First-principles data

Formula	System	Theory	Remark	Transition-state energy (relative to the separated reactants) [eV]	Activation barrier (from the adsorbed state) [eV]	Shift of the transition-state energy by the inhibitor (inhibited less uninhibited surface, each at its best site) [eV]
clean Ru(0001) surface	reaction Ru(acac)3 → Ru(acac)2* + acac* (Ru(acac)3 = tris(acetylacetonato)ruthenium) at a full inhibitor layer of butanethiol (bound by BuSH → C4H9S* + ½ H2; 5.7 per nm²), 1.57 nm² surface unit cell	r2SCAN+rVV10	not checked against measurements; a surface atom is drawn up, over an unknown barrier; from a constrained structure, not a true saddle	6.35	7.12	10.34